Simulation summary

PBE predicts that Ga2InSb3 in No. 44 has a lowest zone-centre optic mode frequency (negative when imaginary) of 44.49 1/cm. MACE-MPA-0 (machine-learned potential) gives GeIrNiSi in No. 25 a lowest zone-centre optic mode frequency (negative when imaginary) of 82.45 1/cm. MACE-MPA-0 (machine-learned potential) gives Co6Ir in No. 12 a lowest zone-centre optic mode frequency (negative when imaginary) of 101.9 1/cm. PBE gives C2MoSi in No. 160 a lowest zone-centre optic mode frequency (negative when imaginary) of 138.7 1/cm. PET-OMat-S (machine-learned potential) predicts that MnZnS2 in P4/mmm has a lowest zone-centre optic mode frequency (negative when imaginary) of 48.41 1/cm. PBEsol gives MgGeN2 in P3m1 a lowest zone-centre optic mode frequency (negative when imaginary) of 153.0 1/cm. PET-OMat-S (machine-learned potential) predicts that BeFeNiSi in No. 216 has a lowest zone-centre optic mode frequency (negative when imaginary) of 274.7 1/cm. PBEsol predicts that Cd5S4Te in No. 160 has a lowest zone-centre optic mode frequency (negative when imaginary) of 21.65 1/cm. PET-OMat-S+D3(BJ) (machine-learned potential) gives Cl6Mg2Zn in No. 12 a lowest zone-centre optic mode frequency (negative when imaginary) of 73.21 1/cm. PET-MAD-S 1.6 (machine-learned potential) predicts that CsF4H2K in No. 97 has a lowest zone-centre optic mode frequency (negative when imaginary) of -27.30 1/cm. LDA predicts that Al2AsSb in R3m has a lowest zone-centre optic mode frequency (negative when imaginary) of 57.46 1/cm. PET-OMat-S (machine-learned potential) predicts that CdHgTe3Zn in No. 44 has a lowest zone-centre optic mode frequency (negative when imaginary) of 26.31 1/cm. MACE-MPA-0 (machine-learned potential) gives Fe2Ni3Pt in No. 123 a lowest zone-centre optic mode frequency (negative when imaginary) of 78.22 1/cm. PET-OMat-S (machine-learned potential) gives AuCuSn2 in No. 187 a lowest zone-centre optic mode frequency (negative when imaginary) of 42.97 1/cm. PBE gives NiSiV in No. 216 a lowest zone-centre optic mode frequency (negative when imaginary) of 268.4 1/cm. MACE-MPA-0 (machine-learned potential) gives Fe2GeSi in Pmn21 a lowest zone-centre optic mode frequency (negative when imaginary) of 122.2 1/cm.